{"formula": "CuHg(SeO3)2", "sg": "P21/c", "xc": "r2SCAN shifted to the HSE06 gap", "long-wavelength limit of the optical refractive index n∞": 1.92, "electronic contribution to the dielectric constant": 3.67, "refractive index at 589 nm": 1.96, "optical anisotropy Δn in the long-wavelength limit": 0.102, "birefringence at 589 nm": 0.112, "Abbe number Vd": 29}
{"formula": "CsYCoBr6", "sg": "C2", "xc": "r2SCAN+U+rVV10 shifted to the HSE06 gap", "long-wavelength limit of the optical refractive index n∞": 1.75, "electronic contribution to the dielectric constant": 3.06, "refractive index at 589 nm": 1.79, "optical anisotropy Δn in the long-wavelength limit": 0.017, "birefringence at 589 nm": 0.022, "Abbe number Vd": 29}
{"formula": "HoMoO4Br", "sg": "P-1", "xc": "r2SCAN shifted to the HSE06 gap", "long-wavelength limit of the optical refractive index n∞": 2.02, "electronic contribution to the dielectric constant": 4.09, "refractive index at 589 nm": 2.08, "optical anisotropy Δn in the long-wavelength limit": 0.120, "birefringence at 589 nm": 0.133, "Abbe number Vd": 24}
{"formula": "rubidium sodium zinc telluride (RbNaZnTe2)", "sg": "C2/c", "xc": "r2SCAN+rVV10 shifted to the HSE06 gap", "long-wavelength limit of the optical refractive index n∞": 2.24, "electronic contribution to the dielectric constant": 5.04, "refractive index at 589 nm": 2.42, "optical anisotropy Δn in the long-wavelength limit": 0.114, "birefringence at 589 nm": 0.117, "direct-transition absorption onset at α = 1 × 10⁴ cm⁻¹ [eV]": 2.79}
{"formula": "C5H10Cl3MoO2", "sg": "P-1", "xc": "r2SCAN+rVV10 shifted to the HSE06 gap", "long-wavelength limit of the optical refractive index n∞": 1.76, "electronic contribution to the dielectric constant": 3.08, "refractive index at 589 nm": 1.79, "optical anisotropy Δn in the long-wavelength limit": 0.085, "birefringence at 589 nm": 0.098, "Abbe number Vd": 26}
{"formula": "cesium scandium vanadium sulfide (CsScV2S7)", "sg": "C2", "xc": "r2SCAN+rVV10 shifted to the HSE06 gap", "long-wavelength limit of the optical refractive index n∞": 2.55, "electronic contribution to the dielectric constant": 6.49, "refractive index at 589 nm": 2.95, "optical anisotropy Δn in the long-wavelength limit": 0.192, "birefringence at 589 nm": 0.408, "direct-transition absorption onset at α = 1 × 10⁴ cm⁻¹ [eV]": 2.42}
{"formula": "LiAg2IBr6", "sg": "P1", "xc": "r2SCAN+rVV10 shifted to the HSE06 gap", "long-wavelength limit of the optical refractive index n∞": 2.79, "electronic contribution to the dielectric constant": 7.79, "refractive index at 589 nm": 2.69, "optical anisotropy Δn in the long-wavelength limit": 1.477, "birefringence at 589 nm": 1.798, "direct-transition absorption onset at α = 1 × 10⁴ cm⁻¹ [eV]": 1.43}
{"formula": "2H-molybdenum sulfide selenide", "xc": "r2SCAN+rVV10 shifted to the HSE06 gap", "long-wavelength limit of the optical refractive index n∞": 3.55, "electronic contribution to the dielectric constant": 12.6, "refractive index at 589 nm": 4.58, "optical anisotropy Δn in the long-wavelength limit": 0.770, "birefringence at 589 nm": 1.788, "direct-transition absorption onset at α = 1 × 10⁴ cm⁻¹ [eV]": 1.96}
{"formula": "potassium thallium nickel fluoride (K2TlNiF6)", "sg": "R-3", "xc": "r2SCAN+U shifted to the HSE06 gap", "long-wavelength limit of the optical refractive index n∞": 1.63, "electronic contribution to the dielectric constant": 2.67, "refractive index at 589 nm": 1.73, "optical anisotropy Δn in the long-wavelength limit": 0.012, "birefringence at 589 nm": 0.078, "direct-transition absorption onset at α = 1 × 10⁴ cm⁻¹ [eV]": 2.56}
{"formula": "PbHgPuBr6", "sg": "P312", "xc": "r2SCAN+rVV10 shifted to the HSE06 gap", "long-wavelength limit of the optical refractive index n∞": 2.39, "electronic contribution to the dielectric constant": 5.73, "refractive index at 589 nm": 1.85, "optical anisotropy Δn in the long-wavelength limit": 0.141, "birefringence at 589 nm": 0.236, "direct-transition absorption onset at α = 1 × 10⁴ cm⁻¹ [eV]": 1.00}
{"formula": "DyH2I", "sg": "R-3m", "xc": "r2SCAN+rVV10 shifted to the HSE06 gap", "long-wavelength limit of the optical refractive index n∞": 2.42, "electronic contribution to the dielectric constant": 5.84, "refractive index at 589 nm": 2.61, "optical anisotropy Δn in the long-wavelength limit": 0.086, "birefringence at 589 nm": 0.182, "direct-transition absorption onset at α = 1 × 10⁴ cm⁻¹ [eV]": 2.68}
{"formula": "cesium sodium neptunium fluoride (Cs2NaNpF6)", "sg": "Fm-3m", "xc": "r2SCAN shifted to the HSE06 gap", "long-wavelength limit of the optical refractive index n∞": 1.55, "electronic contribution to the dielectric constant": 2.41, "refractive index at 589 nm": 1.57, "Abbe number Vd": 38, "direct-transition absorption onset at α = 1 × 10⁴ cm⁻¹ [eV]": 4.13, "calculated optical absorption onset relative to Eg [eV]": 1.21}